DFT results

Na2LiAlI4 [I4/mmm]
functional: HISS+SOC
Debye temperature derived from elastic moduli: 162.8 K

LaRhNiZn [R3m]
functional: DFT (PBEsol)
Debye temperature derived from elastic moduli: 247.7 K

rhombohedral BePb$_{3}$STe$_{3}$ [R3m]
functional: DFT (PBEsol)
Debye temperature derived from elastic moduli: 107.9 K

triclinic KB$_{3}$S$_{5}$ [P1]
functional: DFT (PBEsol)
Debye temperature derived from elastic moduli: 264.7 K

trigonal BaSi$_{2}$
functional: DFT (r2SCAN)
Debye temperature derived from elastic moduli: 349.3 K
experiment: BaSi2 (Pnma): Debye temperature 260 K

VMn2 [I4/mmm]
functional: BEEF-vdW
Debye temperature derived from elastic moduli: 572.6 K

Ca2HfZrP4 [P2/m]
functional: DFT (PBEsol)
Debye temperature derived from elastic moduli: 415.7 K

Hf2TaVC4 [Cmmm]
functional: DFT (PBEsol)
Debye temperature derived from elastic moduli: 612.8 K

trigonal In$_{4}$PSb$_{3}$ [P3m1]
functional: hybrid DFT (HSE06)
Debye temperature derived from elastic moduli: 220.6 K

tetragonal Sr$_{2}$CaZn [P4mm]
functional: DFT (PBEsol)
Debye temperature derived from elastic moduli: 203.1 K

orthorhombic RuPt$_{5}$ [Cmmm]
functional: DFT (PBEsol)
Debye temperature derived from elastic moduli: 313.2 K

tetragonal MoPtNi$_{2}$ [I$\bar{4}$m2]
functional: hybrid DFT (HSE06)
Debye temperature derived from elastic moduli: 400.2 K

orthorhombic Mg$_{3}$HgSSe$_{3}$ [Amm2]
functional: MACE-MPA-0 (machine-learned potential)
Debye temperature derived from elastic moduli: 226.2 K

tetragonal TiNiGa [I4mm]
functional: DFT (PBEsol)
Debye temperature derived from elastic moduli: 396.5 K

GaIn3As3Sb [Cm]
functional: PET-OMat-S (machine-learned potential)
Debye temperature derived from elastic moduli: 236.2 K

orthorhombic Sc$_{2}$Ru$_{2}$Al [Immm]
functional: DFT (PBEsol)
Debye temperature derived from elastic moduli: 317.8 K

triclinic Mg$_{2}$BiAsP$_{2}$ [P1]
functional: PET-OMat-S (machine-learned potential)
Debye temperature derived from elastic moduli: 224.5 K

tetragonal Sc$_{2}$SiO$_{5}$ [I4$_{1}$/amd]
functional: DFT (PBEsol)
Debye temperature derived from elastic moduli: 753.0 K

hexagonal CsScO$_{2}$ [P6$_{3}$/mmc]
functional: hybrid DFT (HSE06)
Debye temperature derived from elastic moduli: 412.6 K

Mg3AsClI2 [Pm]
functional: PET-OMAD-S+D3(BJ) (machine-learned potential)
Debye temperature derived from elastic moduli: 160.7 K

tetragonal IrIn$_{2}$ [P4/mmm]
functional: AM05
Debye temperature derived from elastic moduli: 247.5 K

tetragonal PbHg$_{2}$MgS$_{4}$ [I$\bar{4}$]
functional: DFT (PBEsol)
Debye temperature derived from elastic moduli: 106.9 K

cubic CrMn$_{2}$Ga [Fm$\bar{3}$m]
functional: DFT (PBEsol)
remark: doubtful
Debye temperature derived from elastic moduli: 499.0 K

tetragonal WRu$_{2}$Co [P4/mmm]
functional: DFT (PBEsol)
Debye temperature derived from elastic moduli: 494.5 K

monoclinic ZrWO$_{4}$ [Pc]
functional: PET-MAD-S 1.6 (machine-learned potential)
Debye temperature derived from elastic moduli: 464.6 K

orthorhombic RuMo$_{2}$Al [Ama2]
functional: DFT (PBEsol)
Debye temperature derived from elastic moduli: 472.2 K

Ba2Ga [I4/mmm]
functional: hybrid DFT (HSE06)
Debye temperature derived from elastic moduli: 145.2 K

trigonal Li$_{6}$AsP [P$\bar{3}$m1], (2+2) SL
functional: DFT (PBEsol)
Debye temperature derived from elastic moduli: 537.4 K

tetragonal Zn$_{4}$InHg$_{3}$Al$_{4}$ [I4mm]
functional: DFT (PBEsol)
Debye temperature derived from elastic moduli: 161.8 K

rhombohedral BaPtZn$_{2}$ [R$\bar{3}$m]
functional: hybrid DFT (HSE06)
Debye temperature derived from elastic moduli: 168.8 K

RuTi [R-3m]
functional: DFT (PBEsol)
Debye temperature derived from elastic moduli: 498.7 K

trigonal Mg$_{2}$Zn$_{4}$SeTe$_{5}$ [P3m1]
functional: DFT (PBEsol)
Debye temperature derived from elastic moduli: 206.3 K